Relaxed structures from a DFT study of these cases:
- N on O's site with added H near the interface of amorphous SiO2 on amorphous InGaZnO4 (model 2)
- N on O's site near the interface of amorphous SiO2 on amorphous InGaZnO4 (model 2)

They can include metastable forms and reference structures, such as a clean host or a free molecule. Learned potentials proposed many of the starting structures, and made any amorphous part.

A periodic cell (Ga20HIn20NO149Si35Zn20, charge +5, net moment 1 μB), relaxed in HSE06:
246
Lattice="11 0 0 0 11 0 0 0 26.7144" pbc="T T T"
In 8.636 6.199 0.094
O 3.429 9.024 0.092
In 10.987 9.049 0.054
Zn 8.798 0.91 0.159
Zn 10.356 3.358 0.396
O 6.679 6.826 0.695
Zn 5.771 10.978 0.96
O 6.8 9.357 1.098
Ga 2.518 10.421 1.076
O 9.84 7.638 1.213
O 9.71 10.465 1.168
Zn 2.766 7.581 1.285
Zn 2.174 2.74 1.459
Zn 0.237 6.077 1.45
O 9.237 2.245 1.631
O 0.657 4.061 1.76
O 4.003 6.23 1.808
O 1.361 9.096 1.8
O 4.212 10.704 1.939
O 1.705 0.893 1.963
O 8.957 5.276 2.006
Zn 10.707 0.913 2.082
In 8.587 9.133 2.353
In 5.835 6.552 2.575
In 8.051 3.49 2.699
O 6.467 0.949 2.942
O 1.336 6.648 2.971
N 6.264 2.148 3.068
O 3.009 3.376 3.056
In 2.964 5.415 3.419
O 7.513 7.598 3.421
O 6.878 5.038 3.696
Ga 8.747 6.042 3.726
Ga 1.34 8.404 3.654
O 3.218 8.609 3.691
Ga 4.348 10.049 3.654
In 0.358 3.694 3.784
O 8.519 10.505 3.938
Zn 1.847 0.682 3.954
O 0.17 1.661 3.969
Zn 4.409 2.444 3.988
O 9.38 4.07 4.349
O 3.72 0.615 4.444
O 4.584 6.331 4.494
O 0.783 9.989 4.581
O 9.908 6.968 4.722
Zn 10.186 0.203 4.898
O 5.227 9.22 5.09
O 1.574 4.746 5.172
Zn 6.987 8.236 5.206
Ga 5.863 5.083 5.35
O 4.527 3.766 5.43
Ga 3.731 7.838 5.404
Ga 7.548 0.056 5.486
O 1.703 7.802 5.581
O 8.89 1.261 5.954
O 6.116 1.051 6.083
Ga 2.833 3.815 6.217
In 0.179 6.451 6.261
O 6.6 6.635 6.341
O 7.953 9.434 6.336
O 2.576 1.981 6.415
In 9.191 3.317 6.373
O 7.152 4.149 6.413
In 4.171 0.453 6.535
Ga 1.115 9.522 6.466
O 0.122 0.12 6.945
O 3.932 7.079 7.072
O 2.829 9.92 7.108
O 9.618 5.264 7.195
Zn 6.458 2.529 7.398
O 0.031 3.068 7.422
Ga 7.824 5.701 7.428
Ga 1.091 1.584 7.461
O 10.869 8.453 7.524
Ga 9.015 8.878 7.724
Zn 9.289 0.769 7.902
O 2.966 4.382 7.924
Zn 5.643 7.451 7.876
O 8.269 2.439 8.226
O 1.041 6.197 8.282
Ga 2.964 6.221 8.4
O 8.335 7.343 8.428
O 4.49 0.657 8.585
Zn 0.061 4.531 8.755
Zn 3.425 2.747 8.907
O 8.658 10.226 8.888
O 5.493 3.08 8.977
O 1.83 1.558 9.133
O 7.203 5.286 9.149
O 5.548 8.842 9.076
In 3.639 9.769 9.123
Ga 0.668 7.926 9.323
O 2.591 7.872 9.524
O 4.359 6.009 9.716
O 10.03 1.537 10.045
Ga 8.619 2.788 9.982
Ga 5.643 4.649 9.972
Ga 8.718 6.22 9.957
O 0.512 9.642 10.149
O 9.509 4.455 10.249
In 5.248 1.38 10.45
O 10.384 7.139 10.439
Zn 9.837 10.579 10.395
Ga 0.751 2.003 10.525
In 6.928 8.973 10.578
O 3.858 2.912 10.84
O 1.054 3.832 10.815
O 3.543 10.67 11.025
O 7.364 2.197 11.189
Ga 3.833 7.131 11.185
O 7.919 7.178 11.304
O 6.066 10.731 11.399
Ga 2.718 3.985 11.703
O 8.614 9.802 11.712
O 5.929 4.829 11.775
In 1.659 10.18 11.765
O 5.405 7.965 11.941
Zn 10.549 4.531 11.981
O 0.906 1.142 12.117
O 3.041 5.748 12.221
O 2.82 8.348 12.231
In 9.599 8.09 12.436
O 10.893 6.366 12.531
In 7.477 0.47 12.684
Zn 6.874 3.449 12.731
In 4.411 9.743 12.819
In 6.727 6.412 12.896
Zn 1.595 7.136 13.137
O 0.369 8.998 13.316
O 2.535 3.48 13.438
O 8.108 4.744 13.543
O 6.111 1.958 13.605
O 10.37 3.54 13.671
O 2.44 10.498 13.796
O 9.024 0.799 13.869
In 0.944 2.114 13.944
O 8.249 7.507 13.954
O 5.673 10.583 14.199
In 3.464 5.059 14.346
O 5.266 6.208 14.446
Si 1.146 9.857 14.513
Si 9.163 4.132 14.643
Si 5.591 1.073 14.878
O 0.162 0.066 14.976
O 2.139 6.544 14.972
Si 9.52 0.03 15.174
O 4.117 1.525 15.343
O 8.92 9.548 15.271
O 8.338 3.037 15.477
Si 8.174 8.14 15.458
O 4.013 8.207 15.638
O 9.802 5.137 15.746
O 1.622 2.481 15.763
Si 5.29 7.217 15.765
O 6.591 8.135 15.804
O 1.451 8.931 15.775
Si 2.499 7.741 16.044
O 6.613 1.203 16.124
Si 3.122 2.415 16.247
O 3.825 3.992 16.22
O 9.195 0.8 16.536
Si 8.01 1.893 16.574
O 8.905 7.352 16.628
O 5.082 6.199 16.992
Si 9.357 5.887 17.131
Si 4.634 4.731 17.496
O 2.466 7.336 17.575
O 3.108 1.966 17.77
O 5.899 3.844 17.854
O 8.135 5.127 17.851
O 8.022 2.485 18.063
O 10.509 6.092 18.223
O 0.678 0.814 18.433
Si 7.372 3.881 18.53
O 3.66 4.812 18.743
Si 1.959 1.752 18.887
Si 2.495 7.864 19.114
O 2.842 9.431 19.203
O 9.736 9.789 19.229
O 1.382 3.169 19.388
Si 10.76 0.038 19.54
Si 10.806 6.53 19.761
O 1.072 7.511 19.75
O 2.804 0.98 20.039
O 3.588 7.08 19.983
O 7.328 3.983 20.131
Si 3.769 5.505 20.214
O 9.859 1.132 20.35
Si 2.444 10.451 20.407
O 9.642 7.428 20.457
O 0.09 5.162 20.589
Si 9.215 8.985 20.579
O 0.851 10.403 20.562
Si 1.237 4.028 20.745
O 5.23 5.385 20.833
O 7.631 8.999 20.974
O 2.631 4.786 21.1
Si 6.394 4.433 21.369
Si 9.282 0.582 21.761
O 3.103 10.023 21.793
O 9.724 9.979 21.824
O 7.66 0.508 21.866
O 0.932 2.954 21.921
O 5.66 3.151 22.025
Si 7.183 9.973 22.21
O 5.613 9.746 22.375
O 7.242 5.256 22.453
Si 4.234 10.399 22.843
O 9.896 1.522 22.926
O 4.455 0.982 22.974
Si 0.318 2.235 23.198
Si 5.057 2.415 23.294
O 9.659 5.053 23.42
O 8.646 7.372 23.427
Si 8.235 5.815 23.562
O 7.814 9.759 23.723
O 1.217 1.125 24.003
O 3.816 3.217 24.026
O 1.057 5.862 24.315
O 3.756 9.82 24.283
O 6.243 2.353 24.416
O 0.267 3.35 24.384
Si 8.791 8.667 24.373
Si 10.797 4.873 24.51
O 3.283 7.223 24.886
O 10.249 9.078 24.88
O 7.665 5.573 25.06
Si 3.95 8.632 25.325
Si 2.171 6.191 25.431
O 5.547 8.446 25.531
Si 1.097 1.139 25.61
Si 3.43 3.322 25.569
H 7.363 4.418 25.782
O 8.098 8.228 25.842
O 2.871 4.789 25.933
Si 6.263 2.524 26.006
O 10.269 5.007 26.082
O 2.268 2.263 26.168
O 1.454 10.69 26.24
O 10.677 1.59 26.282
O 4.719 2.859 26.485
O 7.281 3.671 26.52
Si 6.675 8.245 26.617
O 6.845 1.147 26.677
O 1.41 6.885 26.705

A periodic cell (Ga20HIn20NO149Si35Zn20, charge +3, net moment 1 μB), relaxed in HSE06:
246
Lattice="11 0 0 0 11 0 0 0 26.7144" pbc="T T T"
In 8.585 6.137 0.125
In 0.011 9.014 0.062
O 3.405 9.001 0.091
Zn 8.837 0.89 0.169
Zn 10.301 3.366 0.439
O 6.649 6.847 0.68
O 6.835 9.374 1.121
Ga 2.53 10.434 1.077
Zn 5.904 0.078 1.212
O 9.844 7.562 1.202
O 9.733 10.416 1.154
Zn 2.785 7.573 1.324
Zn 2.128 2.747 1.48
Zn 0.263 6.096 1.459
O 9.273 2.198 1.646
O 0.623 4.104 1.766
O 4.001 6.179 1.801
O 1.355 9.114 1.789
O 4.195 10.733 1.911
O 1.676 0.897 1.958
O 8.805 5.138 1.981
Zn 10.693 0.869 2.126
In 8.62 9.091 2.367
In 5.823 6.536 2.574
In 7.927 3.312 2.741
O 1.402 6.698 2.939
O 6.427 0.753 3.116
O 2.94 3.365 3.086
N 6.226 2.057 3.181
In 2.959 5.4 3.447
O 7.513 7.566 3.393
Ga 1.387 8.451 3.648
O 6.818 5.035 3.728
Ga 8.678 5.923 3.705
O 3.251 8.701 3.679
Ga 4.414 10.156 3.654
In 0.306 3.699 3.785
Zn 4.469 2.482 3.923
Zn 1.856 0.727 3.961
O 0.166 1.671 3.99
O 8.608 10.441 3.953
O 9.315 4.017 4.337
O 3.696 0.657 4.47
O 4.546 6.377 4.484
O 9.908 6.862 4.621
O 0.788 10.016 4.573
Zn 10.185 0.22 4.932
O 5.253 9.254 5.08
O 1.518 4.765 5.171
Zn 6.997 8.239 5.156
Ga 7.495 0.074 5.398
O 4.447 3.824 5.393
Ga 5.808 5.098 5.352
Ga 3.742 7.895 5.385
O 1.706 7.823 5.551
O 8.832 1.28 5.919
O 6.1 1.038 6.152
Ga 2.783 3.829 6.216
In 0.164 6.459 6.204
O 6.575 6.64 6.287
O 7.896 9.461 6.313
O 2.53 2.004 6.439
In 9.147 3.332 6.375
O 7.092 4.144 6.428
Ga 1.091 9.543 6.444
In 4.133 0.494 6.546
O 0.087 0.149 6.936
O 3.957 7.164 7.075
O 2.791 9.944 7.106
O 9.564 5.31 7.182
Zn 6.445 2.516 7.436
O 0.003 3.116 7.395
Ga 7.757 5.697 7.412
O 10.811 8.459 7.438
Ga 1.041 1.616 7.481
Ga 8.959 8.872 7.692
Zn 5.711 7.595 7.797
Zn 9.216 0.758 7.857
O 2.99 4.415 7.912
O 8.273 2.448 8.235
O 1.046 6.215 8.204
Ga 2.986 6.256 8.38
O 8.137 7.389 8.372
O 4.427 0.667 8.602
Zn 0.001 4.598 8.72
Zn 3.402 2.778 8.921
O 8.654 10.226 8.862
O 5.478 3.072 9.013
O 1.79 1.619 9.142
O 7.219 5.234 9.148
O 5.519 8.88 9.097
In 3.591 9.762 9.121
Ga 0.631 7.941 9.254
O 2.563 7.861 9.512
O 4.337 5.997 9.743
Ga 8.703 6.253 9.892
Ga 8.654 2.815 9.99
Ga 5.645 4.66 9.984
O 10.027 1.532 10.073
O 0.575 9.687 10.062
O 9.544 4.484 10.228
O 10.263 7.249 10.233
Zn 9.861 10.542 10.35
In 5.207 1.351 10.463
Ga 0.73 2.033 10.563
In 6.918 8.952 10.592
O 3.828 2.868 10.862
O 1.058 3.847 10.883
O 3.541 10.643 11.041
O 7.405 2.208 11.199
Ga 3.808 7.118 11.204
O 7.879 7.139 11.278
O 6.082 10.734 11.406
Ga 2.723 3.962 11.739
O 8.646 9.756 11.678
O 5.919 4.81 11.795
In 1.639 10.163 11.764
Zn 10.601 4.692 12.01
O 5.381 7.96 11.951
O 0.932 1.142 12.134
O 3.068 5.719 12.251
O 2.781 8.313 12.254
In 9.654 7.976 12.36
In 7.555 0.469 12.616
Zn 6.891 3.436 12.738
O 10.836 6.367 12.811
In 4.39 9.723 12.835
In 6.729 6.41 12.896
Zn 1.527 7.085 13.156
O 0.351 9.104 13.276
O 2.577 3.455 13.481
O 6.157 1.91 13.595
O 8.085 4.749 13.588
O 10.345 3.498 13.656
O 2.473 10.501 13.81
O 9.034 0.755 13.89
O 8.19 7.582 13.917
In 0.937 2.133 13.951
O 5.648 10.54 14.224
In 3.493 5.072 14.334
O 5.286 6.228 14.471
Si 1.158 9.871 14.495
Si 9.174 4.114 14.638
Si 5.616 1.035 14.863
O 0.193 0.078 15.017
O 2.185 6.524 15.006
Si 9.551 0.008 15.195
O 4.155 1.535 15.34
Si 8.177 8.137 15.44
O 8.967 9.528 15.356
O 8.325 3.027 15.478
O 4.028 8.227 15.676
O 1.45 8.912 15.745
O 1.64 2.463 15.779
O 9.837 5.06 15.783
Si 5.305 7.236 15.785
O 6.606 8.151 15.858
Si 2.51 7.741 16.038
O 6.63 1.163 16.124
Si 3.148 2.413 16.233
O 3.843 3.994 16.223
O 9.221 0.804 16.547
Si 8.017 1.874 16.563
O 8.897 7.289 16.582
O 5.091 6.211 17.013
Si 9.377 5.856 17.123
Si 4.649 4.734 17.488
O 2.455 7.343 17.578
O 3.142 1.96 17.764
O 5.916 3.851 17.848
O 8.177 5.106 17.897
O 8.015 2.458 18.062
O 10.526 6.117 18.217
O 0.705 0.81 18.433
Si 7.385 3.859 18.53
O 3.681 4.803 18.746
Si 1.992 1.749 18.873
Si 2.506 7.861 19.109
O 2.851 9.43 19.192
O 9.758 9.789 19.235
O 1.412 3.165 19.379
Si 10.783 0.041 19.537
Si 10.82 6.532 19.756
O 1.094 7.506 19.774
O 2.83 0.974 20.033
O 3.61 7.081 19.972
O 7.318 3.945 20.134
Si 3.786 5.506 20.208
O 9.882 1.135 20.346
Si 2.465 10.446 20.4
O 9.662 7.432 20.464
O 0.1 5.153 20.572
Si 9.236 8.989 20.588
O 0.874 10.408 20.565
Si 1.254 4.025 20.734
O 5.241 5.382 20.843
O 7.653 9.011 20.988
O 2.64 4.796 21.093
Si 6.404 4.423 21.373
Si 9.309 0.59 21.761
O 3.133 9.983 21.771
O 9.752 9.988 21.825
O 7.687 0.517 21.865
O 0.955 2.946 21.904
O 5.666 3.157 22.051
Si 7.211 9.987 22.23
O 7.276 5.257 22.429
O 5.641 9.766 22.398
Si 4.237 10.39 22.841
O 4.408 0.984 22.911
O 9.925 1.532 22.919
Si 0.347 2.247 23.2
Si 5.044 2.388 23.294
O 9.681 5.091 23.418
O 8.633 7.398 23.409
Si 8.249 5.836 23.551
O 7.854 9.784 23.734
O 1.247 1.144 24.005
O 3.824 3.204 24.038
O 1.075 5.871 24.326
O 3.753 9.817 24.276
O 6.223 2.236 24.404
O 0.29 3.375 24.36
Si 8.801 8.665 24.395
Si 10.807 4.889 24.522
O 3.314 7.223 24.875
O 10.273 9.045 24.882
O 7.657 5.591 25.033
Si 3.962 8.64 25.338
Si 2.198 6.201 25.436
O 5.561 8.493 25.537
Si 1.107 1.153 25.618
Si 3.454 3.324 25.588
H 7.383 4.383 25.692
O 8.102 8.235 25.849
O 2.904 4.798 25.928
Si 6.29 2.474 25.989
O 10.258 5.001 26.078
O 10.679 1.613 26.244
O 2.28 2.28 26.181
O 1.471 10.703 26.232
O 7.337 3.627 26.408
O 4.759 2.865 26.478
Si 6.683 8.284 26.634
O 6.884 1.135 26.702
O 1.433 6.895 26.7
